According to DFT-PBEsol, hexagonal TaAs$_2$ (space group P6$_2$22) (pressurized to 10 GPa) has a lowest ω$_{opt}$(Γ) (< 0 if imaginary) of 83.52 cm^-1.
At the DFT (r2SCAN) level, orthorhombic Al$_2$NP (space group Pmn2$_1$) shows a lowest ω$_{opt}$(Γ) (< 0 if imaginary) of 108.5 cm^-1, a lattice thermal conductivity at 300 K, averaged over x, y and z of 35.55 W m-1 K-1 and a directionally averaged lattice thermal conductivity at 300 K without isotope scattering of 35.56 W m-1 K-1.
At the DFT (r2SCAN) level, tetragonal ordered Cd$_{0.5}$Mg$_{0.5}$Te (space group P4/mmm) shows a lowest ω$_{opt}$(Γ) (< 0 if imaginary) of 36.41 cm^-1.
According to DFT (r2SCAN), tetragonal Rb$_2$HfBr$_6$ (space group I4/m) has a lowest ω$_{opt}$(Γ) (< 0 if imaginary) of 14.90 cm^-1, a mean electronic dielectric constant ε$_∞$ of 3.146, an orientationally averaged refractive index in the long-wavelength limit of 1.774 and a birefringence (n$_e$ − n$_o$) of -0.002.
At the rev-vdW-DF2 level, AlPS4 (space group P222) shows a lowest ω$_{opt}$(Γ) (< 0 if imaginary) of 36.91 cm^-1.
At the rVV10 level, tetragonal Bi$_2$OS$_2$ (space group P4/nmm) (ε$_{biax}$ = +3% in the (001) plane) shows a lowest ω$_{opt}$(Γ) (< 0 if imaginary) of -72.70 cm^-1.
According to PET-OMat-S (machine-learned potential), LaTaO4 (space group I41/a) (+2.4% biaxial strain in the (001) plane) has a lowest ω$_{opt}$(Γ) (< 0 if imaginary) of 78.02 cm^-1.
According to DFT-PBEsol, orthorhombic CaLaPd (space group Cmcm) has a lowest ω$_{opt}$(Γ) (< 0 if imaginary) of 49.16 cm^-1.
According to DFT (r2SCAN), NaLiBe2P2 (space group P-3m1) (on the lattice of NaLiBe2As2) has a lowest ω$_{opt}$(Γ) (< 0 if imaginary) of 97.35 cm^-1, a mean electronic dielectric constant ε$_∞$ of 7.219 and an orientationally averaged refractive index in the long-wavelength limit of 2.687.
According to DFT-PBEsol, orthorhombic Y$_6$Zn$_3$AlGa$_2$ (space group Immm) has a lowest ω$_{opt}$(Γ) (< 0 if imaginary) of 54.15 cm^-1.
At the CHGNet 0.3.0 (machine-learned potential) level, stannite Cu2MnSnSe4 (space group I-42m) (+2% biaxial strain in the (001) plane, other dimensions held) shows a lowest ω$_{opt}$(Γ) (< 0 if imaginary) of 22.22 cm^-1.
According to MACE-MPA-0 (machine-learned potential), tetragonal ordered Sr$_{0.8}$Ba$_{0.2}$O (space group I4/mmm) has a lowest ω$_{opt}$(Γ) (< 0 if imaginary) of 63.69 cm^-1.